Simulation summary

1. interfacial As dangling bond (two Ga and one As back-bond) in Al2O3 on As-terminated GaAs(001), 1.2 Å into the GaAs from interface 1, the upper As-terminated (001) face of GaAs against Al2O3, total charge -1, reaction: As-H + H in a bond of the channel → bare As + H2: HISS (remark: one path at one site in one model; the bonds that change differ from those named; not checked against measurements) energy of the initial state relative to the neutral dangling bond alone, H2 in the gas and an electron at the conduction edge of GaAs -1.58 eV, energy of the final state relative to the neutral dangling bond alone, H2 in the gas and an electron at the conduction edge of GaAs -1.37 eV